First-principles data

Be2 Cd1 S2 Se1 (Cc) | MS0 (remark: doubtful: it includes the strain energy of another functional's geometry) | alloy formation enthalpy from the Cc parent compounds CdBe2S3 and CdBe2Se3: 18.93 meV atom⁻¹
Be4 Cd2 S1 Se5 (P1) | PBEsol+D3 (remark: doubtful: it includes the strain energy of another functional's geometry) | alloy formation enthalpy from the Cc parent compounds CdBe2S3 and CdBe2Se3: 2.962 meV atom⁻¹
Be2 Cd1 S1 Se2 (Cc) | MS0 (remark: doubtful: it includes the strain energy of another functional's geometry) | alloy formation enthalpy from the Cc parent compounds CdBe2S3 and CdBe2Se3: 6.806 meV atom⁻¹